Calculated properties

| compound | symmetry | case | theory | remark | result |
|---|---|---|---|---|---|
| YCuSe₂ | R-3m, #166 | - | HSE | - | calculated smallest direct gap 3.390 eV |
| In₄PAsSb₂ | R3m, #160 | - | DFT-LDA | - | energy of formation -0.12 eV/atom |
| ordered MoS₀.₅Te₁.₅ | P-3m1, #164 | - | rVV10 | - | volume 24.4 Å³/atom |
| PbCdSnS₃ | P3m1, #156 | -0.75% biaxial strain in the (0001) plane | HSE | - | lowest optical phonon at the zone centre (negative if imaginary) 43.41 cm⁻¹ |
| HfVNi₂Ge₄ | P4mm, #99 | on the lattice of HfTiNi2Ge4 | r²SCAN | - | net moment 0.23 μB/atom |
| LiHfIrSi | F-43m, #216 | - | DFT-LDA | - | elastic constant C44 117.0 GPa; Poisson's ratio (Hill average) 0.299; longitudinal speed of sound in a polycrystal 5.040 km/s; transverse speed of sound in a polycrystal 2.700 km/s; elastic Debye temperature 371.8 K |
| Ni₂Co₃Pd | P-6m2, #187 | -0.5% biaxial strain in the (11-20) plane | GGA-PBEsol | - | volume 11.2 Å³/atom |
| LaHf₂Zn₃In₆ | C2/m, #12 | - | r²SCAN | - | lowest optical phonon at the zone centre (negative if imaginary) 48.91 cm⁻¹ |
| Cd3Sn3S2Se4 | P-3m1 | - | MS-B86bl | doubtful: it includes the strain energy of another functional's geometry | energy of formation -0.36 eV/atom |
| AgAuCl4 | C2/c | +2% biaxial strain in the (001) plane | rVV10 | - | energy relative to the unstrained cell 1.062 meV/atom; mean in-plane stress, positive in tension 0.327 GPa |
| β-mercury(II) sulfide | F-43m, #216 | +2% biaxial strain in the (001) plane | WC | doubtful: the pseudopotential, basis or grid may have caused an error | lowest optical phonon at the zone centre (negative if imaginary) 196.1 cm⁻¹ |
| TiNb₂Mo₃ | Cmm2, #35 | +1.2% biaxial strain in the (100) plane | HSE | - | calculated band gap 0.00 eV |
| PbMoF6 | R-3 | - | vdW-DF | doubtful: it relaxed to a cell whose proportions differ from the given one's by over 8% | volume 17.0 Å³/atom |
| AlBP₂ | Pmn2₁, #31 | - | HSE | - | calculated band gap 1.30 eV |
| CrAu₅ | Cmmm, #65 | -0.75% biaxial strain in the (001) plane | GGA-PBEsol | - | net moment 0.00 μB/atom |
| strontium disulfide | C2/c, #15 | - | PET-OMat-S (machine-learned potential) | - | volume 26.2 Å³/atom |